crystal  symmetry  system  theory  remark  result  expt.
Ti2TaC  P63/mmc  -  OFR2  -  density of states within about 0.2 eV of the Fermi level 0.894 states/eV per atom  -
C8H5ClP4  P-1  -  DSH+SOC  -  calculated smallest direct gap 2.609 eV  -
B6As5Sb  Pm, #6  -  PET-OMat-S (machine-learned potential)  -  volume 14.7 Å³ per atom  -
Pt2Zn4GaSi  P-6m2, #187  -  PET-OMAD-S (machine-learned potential)  -  volume 15.2 Å³ per atom  -
TlFeF6  R-3, #148  -  PBEsol+SOC  -  largest spin moment on one atom 4.119 μB; largest orbital moment on one atom, in size 0.011 μB  -
CoPtPdSi3  P4mm, #99  20 GPa  PBEsol  -  density of states within about 0.2 eV of the Fermi level 0.467 states/eV per atom  -
PbZn7O8  P3m1  +1.5% biaxial strain in the (0001) plane  r²SCAN  -  lattice constant a 6.719 Å; lattice constant c 5.309 Å; density 6.344 g/cm³; mean distance to the nearest neighbour 2.004 Å; shortest distance from O to its first shell of neighbours 1.964 Å; longest distance from O to its first shell of neighbours 2.029 Å  -
Zn4InGaO7  P6_3/mmc, #194  -  LDA  doubtful: it includes the strain energy of another functional's geometry  formation energy -1.82 eV per atom  -
Pb3RuFe2O9  P4/mmm, #123  -  rMS-RPBEl  doubtful: the cells may be in different spin or electronic states, so their differences needn't come from the stated change  net magnetic moment 0.60 μB per atom  -
C6H8As2  P2_1/c, #14  -  rVV10  -  hole mass (harmonic mean over directions) 0.445 m_e; shear modulus (Hill average) 4.63 GPa; Young's modulus (Hill average) 12.44 GPa; Poisson's ratio (Hill average) 0.343  -
Cd4SeSPo2  Aem2, #39  -  r²SCAN  doubtful: the gap is so narrow that the bands may be inverted  hole mass (harmonic mean over directions) 0.481 m_e  -
Pd12CuSn3  P4/mmm  -  optPBE-vdW  doubtful: the average over energy may be far from the value at the Fermi level itself, and can even change the other way  density of states within about 0.4 eV of the Fermi level 0.695 states/eV per atom  -
CoSc2O  R-3m, #166  uniaxial strain ε = -1% along [0001]  PBEsol+DMFT  -  largest lasting moment of a d shell in the paramagnet 0.266 μB; largest instantaneous moment of a d shell 1.427 μB; mass enhancement of the quasiparticles 1.292  -
Ba3SrNi2Sb2O12  P-4m2  on the lattice of Ba3SrNi2Bi2O12  r²SCAN  -  net magnetic moment 0.10 μB per atom  -
CdGa2O4  P-42m  -  TM  -  formation energy -1.59 eV per atom  CdGa2O4 (cubic): formation enthalpy -1355.6 kJ/mol (298 K)
Mg2Y3  P4/mmm  at 3 GPa  r²SCAN  -  volume 27.1 Å³ per atom  -
LaYAl2O6  Imm2  at 12 GPa  PBEsol  -  calculated smallest direct gap 4.088 eV  -
FeCoPt5  R3m, #160  uniaxial strain ε = +1.5% along [0001]  optPBE-vdW  -  density of states within about 0.2 eV of the Fermi level 0.997 states/eV per atom; spin polarisation near the Fermi level -22.38 %; largest spin moment on one atom 2.902 μB  -
TaMoAsBi  Imm2  -  PET-OMAD-S (machine-learned potential)  doubtful: it relaxed to a cell whose proportions differ from the given one's by over 8%  lowest optical phonon at the zone centre (negative if imaginary) 39.07 cm⁻¹  -
MgHCl  P6_3/mmc, #194  +2.25% equibiaxial strain in (11-20), other strain components zero  LDA  -  calculated smallest direct gap 2.499 eV  -
AlGaSnBi2  P42/mmc  -  r2SCAN-L  doubtful: it includes the strain energy of another functional's geometry  energy relative to the P4/nmm order -0.648 meV/atom  -
WCo2  C2/m, #12  fixed TaCo2 cell  PBEsol  -  density of states within about 0.2 eV of the Fermi level 1.189 states/eV per atom; spin polarisation near the Fermi level 1.16 %; shear modulus (Hill average) 100.7 GPa; Young's modulus (Hill average) 265.4 GPa; largest spin moment on one atom 0.133 μB; Poisson's ratio (Hill average) 0.317  -
Rn  P6_3/mmc, #194  -  LDA  -  volume 54.8 Å³ per atom  -
Ag2CaCl4  C2/m  on the lattice of Ag2CaBr4  HSE06  -  calculated band gap 3.78 eV  -